DFT results

With r2SCAN, we obtain for tetragonal MgYSn2 (P4/mmm) an enthalpy of formation of -0.52 eV/atom.
With PBEsol, we obtain for tetragonal ScHf2Ir3 (P4/mmm) an enthalpy of formation of -0.92 eV/atom.
With PBEsol, we obtain for rhombohedral Ga4NP2Sb (R3m) an enthalpy of formation of -0.11 eV/atom.
Calculations on trigonal ordered AlP0.5As0.375Sb0.125 (P3m1) with r2SCAN-L yield an enthalpy of formation of -0.59 eV/atom.
With PBEsol, we obtain for hexagonal ScIr2Al3 (P6/mmm) an enthalpy of formation of -0.75 eV/atom.
Calculations on rhombohedral CdZn3SiO6 (R3m) with r2SCAN+D3(BJ) yield an enthalpy of formation of -1.56 eV/atom.
With SCAN, we obtain for monoclinic GaClBrI (P2_1/m) (remark: doubtful: it includes the strain energy of another functional's geometry) an enthalpy of formation of -0.91 eV/atom.
Calculations on tetragonal MoZn2Al (P4/mmm) with PET-OMAD-S (machine-learned potential) yield an enthalpy of formation of -0.12 eV/atom.
With SevenNet-0+D3(BJ) (machine-learned potential), we obtain for SrAcAlO4 (I4mm) an enthalpy of formation of -3.26 eV/atom.
With MACE-MPA-0 (machine-learned potential), we obtain for Ti6C5 (C2/m) an enthalpy of formation of -0.90 eV/atom.
Calculations on tetragonal ordered HgSn0.5Ge0.5P2 (I-4) with HSE06 yield an enthalpy of formation of -0.01 eV/atom.
With TM, we obtain for tetragonal Ta2W2Mo (I4mm) an enthalpy of formation of -0.13 eV/atom.
Calculations on monoclinic InMoO4F (C2/m) with r2SCAN yield an enthalpy of formation of -2.18 eV/atom.
Calculations on monoclinic ordered Ta0.5Nb0.5GeSi (C2/m) with MACE-MPA-0 (machine-learned potential) yield an enthalpy of formation of -0.32 eV/atom.
Calculations on tetragonal BaMgPF (P4/nmm) with PBEsol yield an enthalpy of formation of -2.09 eV/atom.
Calculations on monoclinic Sr2PbSnO6 (P2_1/c) with optB86b-vdW (remark: doubtful: it includes the strain energy of another functional's geometry) yield an enthalpy of formation of -2.24 eV/atom.
With HSE06, we obtain for cubic YScCuNi (F-43m) (remark: doubtful: it includes the strain energy of another functional's geometry) an enthalpy of formation of -0.32 eV/atom.
Calculations on BaZnGa2Si (I-4m2) with BEEF-vdW yield an enthalpy of formation of -0.30 eV/atom.
With r2SCAN, we obtain for In5P3Sb2 (Imm2) an enthalpy of formation of -0.29 eV/atom.
With MS2, we obtain for rhombohedral RbAg2RhF6 (R-3) (remark: doubtful: it includes the strain energy of another functional's geometry) an enthalpy of formation of -1.60 eV/atom.
Calculations on rhombohedral BaBiO3 with PBEsol yield an enthalpy of formation of -1.90 eV/atom.
With PBEsol+D3(BJ), we obtain for tetragonal CaLa2Zn (P4/mmm) (remark: doubtful: it relaxed to a cell whose proportions differ from the given one's by over 8%) an enthalpy of formation of -0.07 eV/atom.
With HSE06, we obtain for tetragonal CaHf2Pt2 (I4/mmm) an enthalpy of formation of -0.95 eV/atom.
Calculations on Ti2PdAg (Fm-3m) with PBEsol yield an enthalpy of formation of -0.16 eV/atom.
With r2SCAN, we obtain for trigonal Pb3STe2 (P-3m1) an enthalpy of formation of -0.55 eV/atom.
With HSE06, we obtain for tetragonal AgSbAs2 (I-42d) an enthalpy of formation of 0.12 eV/atom.
Calculations on monoclinic ordered BaMg0.5Cd0.5ZnSe3 (C2/m) with LDA yield an enthalpy of formation of -1.25 eV/atom.
Calculations on cubic Pb3SrO4 (Pm-3m) with LDA yield an enthalpy of formation of -1.84 eV/atom.
Calculations on tetragonal YTi2Rh3 (P4/mmm) with PBEsol yield an enthalpy of formation of -0.76 eV/atom.
Calculations on BaYNO (P4/mmm) with SevenNet-0 (machine-learned potential) yield an enthalpy of formation of -1.72 eV/atom.
Calculations on hexagonal Sc2CSe (P6_3/mmc) with mBEEF yield an enthalpy of formation of -1.31 eV/atom.
Calculations on CaBiN (Pmmn) with r2SCAN yield an enthalpy of formation of -0.57 eV/atom.